DFT results

When PuCo2Si2 in Fmmm (+2.25% uniaxial strain along [100], other dimensions held) is calculated with PBEsol, the mean distance to the nearest neighbour is 2.407 Å, the shortest distance from Si to its first shell of neighbours is 2.266 Å and the longest distance from Si to its first shell of neighbours is 2.491 Å.
We ran r2SCAN on YSc2S3 in P-3m1 (-3% uniaxial strain along [11-20], other dimensions held) and found that its mean distance to the nearest neighbour is 2.599 Å, its shortest distance from S to its first shell of neighbours is 2.576 Å and its longest distance from S to its first shell of neighbours is 2.739 Å.
When tetragonal Hf3MnPd12 in P4/mmm (+4.5% shear deformation between [001] and [110]) is calculated with r2SCAN, the mean distance to the nearest neighbour is 2.737 Å, the shortest distance from Hf to its first shell of neighbours is 2.707 Å and the longest distance from Hf to its first shell of neighbours is 2.917 Å.
When tetragonal MnRu4Pb3 in I4/mmm (biaxially strained by +1.6% in the (001) plane, cell otherwise fixed) is calculated with r2SCAN, the mean distance to the nearest neighbour is 2.802 Å, the shortest distance from Mn to its first shell of neighbours is 2.817 Å and the longest distance from Mn to its first shell of neighbours is 2.817 Å.
When tetragonal Pt4Te in P-421c (constrained to the Pt4Se lattice) is calculated with r2SCAN, the mean distance to the nearest neighbour is 2.589 Å and the mean distance from the Te site to its 8 nearest neighbours is 2.592 Å.
We ran HSE06 on rhombohedral ordered Ge0.5Sn0.5S0.5Te0.5 in R3m (+1.8% shear deformation between [11-20] and [0001]) and found that its mean distance to the nearest neighbour is 2.764 Å, its shortest distance from S to its first shell of neighbours is 2.723 Å and its longest distance from S to its first shell of neighbours is 3.284 Å.
We ran r2SCAN on Ba2GeSe4 in P21/m (+3% biaxial strain in the (100) plane, other dimensions held) and found that its mean distance to the nearest neighbour is 2.634 Å, its shortest distance from Ge to its first shell of neighbours is 2.358 Å and its longest distance from Ge to its first shell of neighbours is 2.366 Å.
We ran PBEsol on Au2CdGeS4 in I-42m (on the lattice of Ag2CdGeS4) and found that its mean distance to the nearest neighbour is 2.358 Å and its mean distance from the Au site to its 4 nearest neighbours is 2.478 Å.
We ran HSE06 on rhombohedral ordered Sr0.5Ca0.5O in R-3m (biaxially strained by +2% in the (0001) plane, cell otherwise fixed) and found that its mean distance to the nearest neighbour is 2.507 Å, its shortest distance from Sr to its first shell of neighbours is 2.573 Å and its longest distance from Sr to its first shell of neighbours is 2.573 Å.
We ran r2SCAN on IrCu7 in P4/mmm (+5.4% shear strain between [100] and [001]) and found that its mean distance to the nearest neighbour is 2.470 Å, its shortest distance from Ir to its first shell of neighbours is 2.532 Å and its longest distance from Ir to its first shell of neighbours is 2.653 Å.
We ran r2SCAN on rhombohedral KNaLiAg3P2 in R3m (constrained to the KNaLiAu3P2 lattice) and found that its mean distance to the nearest neighbour is 2.603 Å and its mean distance from the Ag site to its 2 nearest neighbours is 2.426 Å.
When Tl3AgH4 in Imm2 (on the lattice of Cs3AgH4) is calculated with r2SCAN, the mean distance to the nearest neighbour is 2.146 Å and the mean distance from the Tl site to its first shell of neighbours is 3.048 Å.
We ran r2SCAN on hexagonal Lu3O in P63/mcm (biaxially strained by +1.6% in the (10-10) plane, cell otherwise fixed) and found that its mean distance to the nearest neighbour is 2.378 Å, its shortest distance from Lu to its first shell of neighbours is 2.370 Å and its longest distance from Lu to its first shell of neighbours is 2.402 Å.
When V3TaS2Se4Te2 in P3m1 (on the lattice of W3TaS2Se4Te2) is calculated with r²SCAN+D3(BJ), the mean distance to the nearest neighbour is 2.503 Å and the mean distance from the V site to its 6 nearest neighbours is 2.517 Å.
When orthorhombic TiBr2I2 in Cmmm (+5.4% shear deformation between [001] and [100]) is calculated with HSE06+D3, the mean distance to the nearest neighbour is 2.553 Å, the shortest distance from Ti to its first shell of neighbours is 2.394 Å and the longest distance from Ti to its first shell of neighbours is 2.394 Å.
We ran r2SCAN on MoRu12 in Im-3 (+1.5% biaxial strain in the (001) plane, other dimensions held) and found that its mean distance to the nearest neighbour is 2.605 Å, its shortest distance from Mo to its first shell of neighbours is 2.666 Å and its longest distance from Mo to its first shell of neighbours is 2.697 Å.
When monoclinic Mn3Co2Pt3Ni4 in P2/m (+2.25% shear deformation between [100] and [010]) is calculated with PBEsol, the mean distance to the nearest neighbour is 2.531 Å, the shortest distance from Pt to its first shell of neighbours is 2.535 Å and the longest distance from Pt to its first shell of neighbours is 2.663 Å.
When tetragonal Ni5AuIn2 in I4/mmm (constrained to the CoNi5In2 lattice) is calculated with PBEsol, the mean distance to the nearest neighbour is 2.604 Å and the mean distance from the Au site to its 12 nearest neighbours is 2.606 Å.
When rhombohedral Tl6WO12 in R-3 (constrained to the Bi6WO12 lattice) is calculated with HSE06, the mean distance to the nearest neighbour is 2.051 Å and the mean distance from the Tl site to its 7 nearest neighbours is 2.482 Å.
We ran r2SCAN on monoclinic La2CoAg in P21/m (uniaxial [010] strain of +1.5%, laterally clamped) and found that its mean distance to the nearest neighbour is 2.730 Å, its shortest distance from La to its first shell of neighbours is 2.564 Å and its longest distance from La to its first shell of neighbours is 3.007 Å.
When Mg2LaAu2Ga2 in R-3m (on the lattice of Mg2HfAu2Ga2) is calculated with r2SCAN, the mean distance to the nearest neighbour is 2.652 Å and the mean distance from the La site to its 14 nearest neighbours is 3.204 Å.
When orthorhombic Au4AgGa in Cmmm (constrained to the Au4CuGa lattice) is calculated with r2SCAN, the mean distance to the nearest neighbour is 2.759 Å and the mean distance from the Ag site to its 12 nearest neighbours is 2.815 Å.
When rutile RuO2 (+3% shear deformation between [110] and [001]) is calculated with r2SCAN, the mean distance to the nearest neighbour is 1.936 Å, the shortest distance from O to its first shell of neighbours is 1.936 Å and the longest distance from O to its first shell of neighbours is 1.998 Å.
We ran HSE06+D3 on monoclinic BiSb3S2Se2Te2 in Pm (uniaxial [100] strain of -3.6%, laterally clamped) and found that its mean distance to the nearest neighbour is 2.760 Å, its shortest distance from Se to its first shell of neighbours is 2.934 Å and its longest distance from Se to its first shell of neighbours is 3.030 Å.
We ran r2SCAN on cubic Ta6PdPt in Pm-3 (uniaxial [111] strain of +1.6%, laterally clamped) and found that its mean distance to the nearest neighbour is 2.669 Å, its shortest distance from Pt to its first shell of neighbours is 2.894 Å and its longest distance from Pt to its first shell of neighbours is 2.914 Å.
We ran r2SCAN on orthorhombic MgLaPtIn3 in Pmma (biaxially strained by -4.5% in the (001) plane, cell otherwise fixed) and found that its mean distance to the nearest neighbour is 2.744 Å, its shortest distance from Mg to its first shell of neighbours is 2.536 Å and its longest distance from Mg to its first shell of neighbours is 2.536 Å.
We ran r2SCAN on V3Se in I-42m (+4.5% uniaxial strain along [001], other dimensions held) and found that its mean distance to the nearest neighbour is 2.457 Å, its shortest distance from Se to its first shell of neighbours is 2.498 Å and its longest distance from Se to its first shell of neighbours is 2.539 Å.
We ran r2SCAN on ScSbS in P4/nmm (on the lattice of ScAsS) and found that its mean distance to the nearest neighbour is 2.576 Å and its mean distance from the Sb site to its 4 nearest neighbours is 2.603 Å.
When A15 Ti3Ir (uniaxial [001] strain of +2%, laterally clamped) is calculated with r2SCAN, the mean distance to the nearest neighbour is 2.582 Å, the shortest distance from Ti to its first shell of neighbours is 2.493 Å and the longest distance from Ti to its first shell of neighbours is 3.102 Å.
When trigonal Sn2VMo2Se10 in P-3m1 (constrained to the Sn2VMo2S10 lattice) is calculated with rVV10, the mean distance to the nearest neighbour is 2.597 Å and the mean distance from the Se site to its 3 nearest neighbours is 2.598 Å.
We ran r2SCAN on cubic Ru5Rh3 in Im-3m (constrained to the Ru5Co3 lattice) and found that its mean distance to the nearest neighbour is 2.596 Å and its mean distance from the Rh site to its 8 nearest neighbours is 2.596 Å.
When LiTiPt2 in P4/mmm is calculated with PBEsol (remark: doubtful), the mean distance to the nearest neighbour is 2.636 Å.